First-principles data

O6SnTa2(010) [C2/m], thickness t = 7.7 Å by LDA (remark: doubtful: it includes the strain energy of another functional's geometry) => surface energy 0.77 J/m²
F6LiOs(10-10) [R-3], thickness t = 4.6 Å by WC (remark: doubtful: it includes the strain energy of another functional's geometry) => surface energy 0.13 J/m²
Cs2PdTe2(100) [Immm], thickness t = 8.1 Å by r²SCAN+rVV10 => surface energy 0.57 J/m²
CoGaHfRh(110) [F-43m], thickness t = 6.5 Å by GGA-PBEsol => surface energy 1.93 J/m²
Sr3InAlSi2 [Imm2], (010) surface, 11.9 Å film by r²SCAN => surface energy 0.88 J/m²
HfO8SiSn2(001) [Immm], thickness t = 10.0 Å by r²SCAN+D3(BJ) => surface energy 1.43 J/m²
Fe6NiPt5(001) [Immm], thickness t = 5.6 Å by r²SCAN => surface energy 2.22 J/m²
LaPTe [Pnma], (010) surface, 4.0 Å film by SevenNet-l3i5 (machine-learned potential) => surface energy 0.47 J/m²
Au2MgSc(10-10) [P6_3/mmc], thickness t = 11.8 Å by HSE (remark: doubtful: it includes the strain energy of another functional's geometry) => surface energy 1.55 J/m²
C2HfS2Sc3(11-20) [P3m1], thickness t = 8.5 Å by HSE (remark: doubtful: it includes the strain energy of another functional's geometry) => surface energy 1.99 J/m²
Ni3Sn2(10-11) [R-3m], thickness t = 17.6 Å by SevenNet-l3i5 (machine-learned potential) => surface energy 0.93 J/m²
AsBiCa2(110) [P4/mmm], thickness t = 7.5 Å by PET-OMat-S (machine-learned potential) => surface energy 0.39 J/m²
Zn5Se2Te3 [Imm2], (100) surface, 8.3 Å film by GGA-PBEsol => surface energy 0.34 J/m²
In6Mg2Sr(100) [Immm], thickness t = 6.7 Å by GGA-PBEsol (remark: doubtful: the cells may differ in a second way, such as a distortion that only some of them made, so their differences needn't come from the stated change) => surface energy 0.68 J/m²
As2HfMg(10-10) [R-3m], thickness t = 4.4 Å by PET-OMat-S (machine-learned potential) => surface energy 0.82 J/m²
Sc6Sb5Te [C2/m], (010) surface, 6.2 Å film by PET-MAD-S 1.6 (machine-learned potential) => surface energy 1.28 J/m²
InGa4AsSb4 [R3m], (11-20) surface, 6.5 Å film by BEEF-vdW (remark: doubtful: it includes the strain energy of another functional's geometry) => surface energy 0.44 J/m²
ordered AlP0.2As0.2Sb0.6(010) [Imm2], thickness t = 6.3 Å by HSE => surface energy 0.73 J/m²
Ag2GeS2Te(010) [Imm2], thickness t = 17.8 Å by vdW-DF2 (remark: doubtful: it includes the strain energy of another functional's geometry) => surface energy 0.35 J/m²
FePt5(10-10) [P-62m], thickness t = 16.5 Å by r²SCAN => surface energy 2.13 J/m²
In2Te(100) [Cmcm], thickness t = 8.7 Å by r²SCAN+SOC (remark: doubtful: it includes the strain energy of another functional's geometry) => surface energy 0.31 J/m²
Co4Ir2Pt(100) [Imm2], thickness t = 6.5 Å by GGA-PBEsol => surface energy 2.83 J/m²
La2SbSe(11-20) [R-3m], thickness t = 8.9 Å by vdW-DF-cx (remark: doubtful: it includes the strain energy of another functional's geometry) => surface energy 1.13 J/m²
CoRu2(0001) [P-3m1], thickness t = 12.6 Å by GGA-PBEsol => surface energy 2.81 J/m²
CdRb2SnTe4(100) [I-42m], thickness t = 8.8 Å by PET-OMAD-S (machine-learned potential) => surface energy 0.17 J/m²
AlCuGa2Sr(100) [I-4m2], thickness t = 10.5 Å by MACE-MPA-0 (machine-learned potential) => surface energy 0.86 J/m²
FeInSc2(110) [P4/mmm], thickness t = 9.0 Å by WC (remark: doubtful: it includes the strain energy of another functional's geometry) => surface energy 1.62 J/m²
Ge2NiSr(100) [Cmmm], thickness t = 10.3 Å by MACE-MPA-0 (machine-learned potential) => surface energy 0.81 J/m²
CoNiAs [F-43m], (110) surface, 7.6 Å film by HSE (remark: doubtful: it includes the strain energy of another functional's geometry) => surface energy 1.44 J/m²
Pd3Sc2Zr(110) [P4/mmm], thickness t = 6.8 Å by PET-OMAD-S (machine-learned potential) => surface energy 1.28 J/m²
zincblende InP(110) [F-43m], thickness t = 14.5 Å by WC (remark: doubtful: it includes the strain energy of another functional's geometry) => surface energy 0.72 J/m² [experiment: surface energy 0.86 J/m² (single crystal, (110) face, indentation bend fracture)]
Al3PtRhRu(010) [Amm2], thickness t = 8.3 Å by mBEEF (remark: doubtful: it includes the strain energy of another functional's geometry) => surface energy 2.24 J/m²